Calculated properties

## aqueous conversion of [Sn(C2H8NO)(OH)(H2O)3]²⁺ (roughly square pyramidal, singlet, ligand bound by 1 alcohol OH, protonated at amine N and coordinated alcohol O) to [Sn(C2H7NO)(H2O)3]²⁺ (square pyramidal, singlet, ligand bound by 1 alcohol OH and 1 amine N, protonated at coordinated alcohol O), balanced by liquid water; ligand, in any protonation state: ethanolamine
PBE0-D3(BJ)/SMD//B3LYP-D4 with no outer waters results
remark: not checked against measurements
standard Gibbs energy change (ΔG°, 25 °C): -3.3 kJ mol⁻¹

## antipolar orthorhombic (Pbca) ZrO2 with Y on 12.5% of the cation sites and compensating vacancies on 3.12% of the O sites, with the dopants clustered on neighbouring sites, stress-free, Zr28Y4O62 cell
r2SCAN+rVV10 results
average Bader charge of Y: 2.24 e
average Bader charge of Zr: 2.68 e
average Bader charge of O: -1.36 e

## amorphous In2O3, In atom (bonded to 6 O at 2.07 to 2.34 Å) (the lower in coupling of 2 such), defect-free, quenched sample 1
DFT-r2SCAN results
remark: such values missed their lab check, which had only other elements; a learned potential made the glass
¹¹⁵In quadrupolar coupling constant C_Q: -142 MHz
η (EFG): 0.33

## electron-induced dipolar dissociation of gaseous NHF2 into H⁻ and NF2⁺
ωB97M-V//ωB97X-D3(BJ) results
remark: not checked against measurements
thermochemical threshold at 0 K: 13.86 eV

## HCHO adsorbed on the hydroxylated (0001) surface of α-Al2O3, with 15.3 bridging OH groups per nm², coverage 0.73 per nm², intact
RPBE-D3//r2SCAN+rVV10 results
remark: not checked against measurements
binding energy to the surface (negative if bound): -0.47 eV

## wurtzite aluminium nitride [No. 186], phosphorus at the aluminum position, charge -3, spin 1/2, about C1 symmetry
r2SCAN on HSE06 geometries results
remark: this charge is never the stable one
integrated spin density summed over all Al sites: 0.14 electrons
integrated spin density summed over all N sites: 0.36 electrons
integrated spin density summed over all P sites: 0.50 electrons

## clean (110) facet of Mo, reaction MoCl5 → MoCl4* + Cl* at a full inhibitor layer of benzaldehyde (bound by benzaldehyde → C7H5O* + ½ H2; 2.0 per nm²), 1.54 nm² cell, gas at 10 Pa
transition-state theory on r2SCAN+rVV10 results
remark: not checked against measurements; an upper limit; the inhibitors move aside, over an unknown barrier; with estimated vibrations
log10 of the reactive sticking coefficient at 400 °C: 0.0

## sinoite (disilicon dinitride oxide), complex formed by interstitial hydrogen and interstitial hydrogen, charge +1, spin 1/2, about C1 symmetry, nucleus: H with 1 H at 1.52 Å, part of the defect and with the most spin
DD-PBE0 on HSE06 geometries results
remark: this charge is never the stable one
¹H isotropic hyperfine coupling constant: 1368 MHz
¹H anisotropic hyperfine constant b (A∥ = a + 2b): 3.94 MHz
net spin within the atom's Voronoi cell: 0.759 electrons

## low-density amorphous InGaZnO4 (5.24 g/cm³), O atom (bonded to 2 In and 1 Ga; 2.80 Å from the defect) at interstitial H (charge -1; as H on metal; nearest metals In at 1.9 Å, In at 2.1 Å, Ga at 3.1 Å, Zn at 3.3 Å and Zn at 3.5 Å)
DFT-r2SCAN results
remark: such values missed their lab check; a learned potential made the glass; usually not the lowest form at this charge
¹⁷O NMR quadrupolar coupling parameter C_Q: 5.28 MHz
η (EFG): 0.64

## Ag1 Ge1 Li2 [No. 166], r2SCAN structure
r2SCAN with spin–orbit coupling results
Fermi velocity averaged over the Fermi surface: 9.26 ×10⁵ m/s

## gas-phase dissociative ionization e⁻ + CoCp(CO)2 → Co(CO)2 + Cp⁺ + 2 e⁻
PBE0-D3(BJ)//ωB97X-D3(BJ) results
remark: not checked against measurements
thermochemical threshold at 0 K: 11.62 eV

## single titanium atom substituted into the rhodium lattice 4.3 Å beneath the (111) face
rev-vdW-DF2 results
remark: this method missed its lab check on pure metals
substitutional energy of Ti at the Rh site (μ_Ti and μ_Rh from the pure solids): -2.39 eV

## a-In–Ga–Zn–O with cation ratio In:Ga:Zn = 2:1:2, In atom (bonded to 5 O; 3.78 Å from the defect) at interstitial H (charge +1; as a hydroxyl; nearest metals In at 2.5 Å, In at 2.7 Å, In at 2.8 Å, Zn at 2.8 Å and In at 2.9 Å)
DFT-r2SCAN results
remark: such values missed their lab check, which had only other elements; a learned potential made the glass; includes a lasting rearrangement of the glass; the sign means little, as η is near 1
¹¹⁵In quadrupolar coupling constant C_Q: 226 MHz
η (EFG): 0.95

## W (wolfram) [No. 229], substitutional Si (W site) at the 1/2⟨111⟩ dislocation of screw character, Burgers vector 1/2⟨111⟩, line along ⟨111⟩, one defect per 8.2 Å of line
DFT-PBEsol results
d_NN(Si) at the dislocation core: 2.62 angstrom
Löwdin atomic charge of Si at the dislocation core: -0.30 e
distance from the dislocation core center to the most stable site: 1.5 angstrom
Voronoi excess volume of its most favourable core site before segregation: 3.4 %

## zincblende SiGe, complex formed by a silicon monovacancy and interstitial hydrogen, an ordered alloy, charge -3, atom: Ge with 1 H at 1.54 Å and 3 Si at 2.38 to 2.39 Å, 1.5 Å from the defect
DFT-r2SCAN results
remark: leaves out electrons in basins with no nucleus
ground-state q_Bader(Ge): -0.03 e
Δq_Bader(Ge) relative to the pristine bulk: 0.32 e

## unsupported 6-cation-layer Hf0.5Zr0.5O2 (101) slab cleaved from the tetragonal P42/nmc phase, indexed on a 3.6 × 3.6 × 5.2 Å cell, Hf and Zr in alternate planes, bare, doped with 1 Ge for Hf per 45 Å² cell, dopants in the outermost cation layer
LDA on r2SCAN+rVV10 geometries results
remark: not checked against measurements
reaction energy for Ge doping that consumes rutile GeO2 and yields monoclinic HfO2: 0.189 eV per Ge
doping-induced change in the vacuum level difference (dopant-side surface minus opposite surface): -0.02 eV

## 4H-SiC [P63mc], Al on Si's site next to interstitial O, 4H polytype, charge -1, on the Si site with 4 C at 1.88 to 1.89 Å, atom: Si with 1 O at 1.60 Å and 3 C at 1.83 to 1.84 Å, 1.6 Å from the defect
HSE06 ΔSCF on r2SCAN geometries results
remark: such values missed their lab check; the frozen core may make Si's shifts 10 to 20% too large
ΔE_B(Si 2p) relative to the same site in the perfect lattice: -0.36 eV
Si 2p core-level binding energy shift relative to the average over Si sites in the perfect crystal: -0.34 eV

## gas-phase reaction e + PtOCl → PtO + Cl⁺ + 2e
B2GP-PLYP-D3(BJ)//ωB97X-D3(BJ) results
remark: not checked against measurements; a ground state's spin is unsure
thermochemical threshold at 0 K: 15.94 eV

## α-cristobalite SiO2(101) surface with 4.9 single silanols/nm², etch step (*O)2SiF2 + COF2(g) → (*O)SiF3 + *OCOF (COF2 breaking the Si-O back bond; once the site has reacted with 1 HF), 1.63 nm² cell
transition-state theory on HSE06-D3(BJ)//r2SCAN+rVV10 with a CCSD(T) cluster correction results
remark: r2SCAN+rVV10 missed its lab check on barriers
common logarithm of the rate in s⁻¹ per empty site for crossing the barrier from the gas at 1 Torr and 25 °C: -32.0
common logarithm of the rate in s⁻¹ per empty site for crossing the barrier from the gas at 1 Torr and 250 °C: -18.2
common logarithm of the rate in s⁻¹ per empty site for crossing the barrier from the gas at 1 Torr and 600 °C: -10.6
log base 10 of the per-second reaction rate constant of the adsorbed species at 25 °C: -26.8
log base 10 of the per-second reaction rate constant of the adsorbed species at 250 °C: -10.5
log base 10 of the per-second reaction rate constant of the adsorbed species at 600 °C: -1.8

## amorphous In-Ga-Zn oxide (In:Ga:Zn = 3:2:1), O atom (neighbours Ga at 1.96 Å (which has 5 O), Ga at 1.97 Å (5 O), In at 2.21 Å (4 O), In at 2.28 Å (6 O); 3.82 Å from the defect) at an O vacancy holding one H (charge 0; as H on metal; the missing O was bonded to 1 In, 1 Ga and 1 Zn; nearest metals Ga at 1.9 Å, In at 2.0 Å, Zn at 2.3 Å, In at 2.8 Å and Ga at 3.0 Å)
LAK on r2SCAN geometries results
remark: not checked against measurements; a learned potential made the glass; it may ionize in a larger cell; this form is never the stable one in HSE06
A_iso(¹⁷O): -67.7 MHz
¹⁷O hyperfine tensor eigenvalue closest to zero: -57.5 MHz
principal ¹⁷O HFCC (middle in magnitude): -57.7 MHz
largest-magnitude ¹⁷O A-tensor principal component: -87.9 MHz

## amorphous indium-gallium oxide (2:1 In:Ga), In atom (with a share of the trapped electrons; neighbours O at 2.16, 2.16, 2.22 and 2.24 Å; nearest metal Ga at 2.92 Å; 2.13 Å from the defect) at an O vacancy (charge 0; the missing O was bonded to 1 In and 2 Ga; nearest metals Ga at 2.0 Å, In at 2.1 Å, Ga at 2.3 Å, In at 2.4 Å and In at 3.2 Å)
LAK on r2SCAN geometries results
remark: such values missed their lab check, which had only other elements; a learned potential made the glass
¹¹⁵In quadrupolar coupling constant C_Q: -75 MHz
η (EFG): 0.74

## CoCp2 adsorbed on hydroxylated rutile SnO2(110), with 4.7 terminal OH and 4.7 bridging OH per nm², coverage 0.78 per nm², intact
rev-vdW-DF2//r2SCAN+rVV10 results
remark: not checked against measurements; a self-trapped state could be lower; the gap nearly closes, so it's sensitive to the cell and method; depends on the slab's thickness
binding energy to the surface (negative if bound): -1.57 eV

## nickeline (nickel monoarsenide) [No. 194]
RPBE results
remark: the lattice has imaginary phonons at 295 K in one or more functionals
a-axis lattice constant: 3.6776 angstrom
lattice parameter c: 5.0856 angstrom
lab value: a = 3.618, c = 5.034 Å (niccolite, 298 K, X-ray diffraction)

## the gas-phase dissociative ionization e⁻ + SH(NMe2) → S(NMe2)⁺ + H + 2 e⁻
CCSD(T)//ωB97X-D3(BJ) results
remark: not checked against measurements
thermochemical threshold at 0 K: 10.57 eV

## the gas-phase reaction HfCpCl3 + Si(O)(OSiH3)2 → Hf(OSi(OSiH3)2(cyclo[CHCHCHCHCH]))Cl3, second reactant: a molecular model of a silanone, which is an Si=O; surface modeled: silica
collision theory for hard spheres 5 Å across results
remark: not checked against measurements; no saddle was found, and the real rate may be far lower
upper limit to log₁₀ k at 100 °C (high-pressure limit, k in cm³ molecule⁻¹ s⁻¹): -9.7
upper limit to log₁₀ k at 200 °C (high-pressure limit, k in cm³ molecule⁻¹ s⁻¹): -9.6
upper limit to log₁₀ k at 300 °C (high-pressure limit, k in cm³ molecule⁻¹ s⁻¹): -9.6
upper limit to log₁₀ k at 400 °C (high-pressure limit, k in cm³ molecule⁻¹ s⁻¹): -9.5

## P1 Sn1 Sr1 [No. 129], r2SCAN structure
LAK results
remark: without dispersion, so weakly bound layers or chains may lie too far apart
Fermi velocity averaged over the Fermi surface: 9.27 ×10⁵ m/s

## amorphous Ta2O5 with 4.7 OH per nm², HfCl4 adsorbed on a full inhibitor layer of (dimethylamino)trimethylsilane (bound by SiMe3(NMe2) + H* → SiC3H9* + C2H7N; 3.9 per nm²), 1.27 nm² cell, gas at 10 Pa
transition-state theory on optB88-vdW//r2SCAN+rVV10 results
remark: not checked against measurements; one patch of a glass that a learned potential made; the slab has a lower form; with estimated vibrations
base-10 logarithm of the equilibrium fractional coverage of the intact adsorbate at 250 °C, without reactions: -7.7

## cleavage of the Si–N bond by aqueous F⁻ in the Si(CH3)(NH2)2-NHSiH3 cluster model of SiCN, 3 further explicit waters, etchant at 1 mol/L, associative path
r2SCAN-D4/SMD//B3LYP-D4 results
remark: this method missed its lab check; the change with temperature is unreliable; ωB97M-V's Si-N barriers are far below those from measured etch rates
log10 of the Eyring rate constant per bond (s⁻¹) at 80 °C and 1 M etchant: 0.0

## rhombohedral molybdenum(IV) sulfide, boron at the molybdenum position
r2SCAN+rVV10 results
remark: this charge state isn't settled
Bader charge of the B atom in charge state -1: 1.59 e

## isolated neutral O–La diatomic system, lowest electronic state found, relative to the separate atoms
scalar-relativistic LDA results
remark: not checked against measurements
interatomic potential at 0.2 Å: 8107.4 eV
interatomic potential at 0.25 Å: 4975.5 eV
interatomic potential at 0.3 Å: 3280.9 eV
interatomic potential at 0.4 Å: 1618.1 eV
interatomic potential at 0.45 Å: 1164.5 eV
interatomic potential at 0.5 Å: 852.5 eV

## ZrSi2 (zirconium disilicide) [No. 63], nickel at the silicon position, the 4c Si site whose nearest neighbor is Si at 2.60 Å
DFT-r2SCAN results
remark: not checked against measurements
formation energy above that of the most favorable Ni site, at the Zr-rich extreme where the formation energy of a native defect falls to zero: 0.10 eV
formation energy above that of the most favorable Ni site, at the Si-rich extreme where the formation energy of a native defect falls to zero: 1.44 eV
formation energy relative to the most stable Ni site, at the midpoint of the chemical potential range: 0.10 eV

## clean (0001) facet of Ru, tetrakis(dimethylamido)hafnium adsorbed on a full inhibitor layer of pivalic acid (bound by tBuCOOH → C5H9O2* + ½ H2; 3.8 per nm²), 1.57 nm² cell
r2SCAN+rVV10 results
remark: not checked against measurements
energy of molecular adsorption, with negative values meaning bound: -0.68 eV